First-principles data

According to WC, nickel hafnium germanide (Ni2HfGe2) [P4/nmm] (remark: doubtful: it includes the strain energy of another functional's geometry) has a formation enthalpy of -0.49 eV/atom.

According to r2SCAN+SOC, ScAu5 [P-62m] (remark: doubtful: it includes the strain energy of another functional's geometry) has a formation enthalpy of -0.43 eV/atom.

At the HSE06 level, intermetallic Ni7AgAu4In4 [P-43m] (remark: doubtful: it includes the strain energy of another functional's geometry) shows a formation enthalpy of -0.09 eV/atom.

According to PET-OMat-S (machine-learned potential), tin selenide (Sn2Se3) [P-3m1] (remark: doubtful: it includes the strain energy of another functional's geometry) has a formation enthalpy of -0.36 eV/atom.

At the HSE06 level, HfGaAl [P4/nmm] (remark: doubtful: it includes the strain energy of another functional's geometry) shows a formation enthalpy of -0.44 eV/atom.

At the r²SCAN level, MnFe4Ni2Ga [Amm2] (remark: doubtful) shows a formation enthalpy of -0.03 eV/atom.

According to PET-OMat-S (machine-learned potential), intermetallic MnPd4Zn3 [Pmmm] has a formation enthalpy of -0.49 eV/atom.

According to SevenNet-0 (machine-learned potential), In7N2PAs4 [Imm2] has a formation enthalpy of 0.00 eV/atom.

At the rSCAN level, Ti3Fe3As2P [P-6] (remark: doubtful: it includes the strain energy of another functional's geometry) shows a formation enthalpy of -0.72 eV/atom.

According to LDA, TlAlPo2 [I4/mcm] (remark: doubtful: it includes the strain energy of another functional's geometry) has a formation enthalpy of -0.20 eV/atom.

At the r2SCAN+SOC level, a 2D form of molybdenum rhenium selenide (MoReSe4) [Pmmn] (1-layer-thick film) (remark: doubtful: it includes the strain energy of another functional's geometry) shows a formation enthalpy of -0.42 eV/atom.

According to PBEsol, TlHBr2 [I4/mcm] has a formation enthalpy of -0.66 eV/atom.